Simulation summary

compound & symmetry & theory & remark & result \\
\hline
K2TlAsCl6 & R3 & DFT-PBEsol & without LO-TO splitting & highest optical phonon frequency at Γ 255 cm-1 \\
SiSbTe3 & R-3 & rVV10 & doubtful: the gap is so narrow that the bands may be inverted & me* 0.09 m_e \\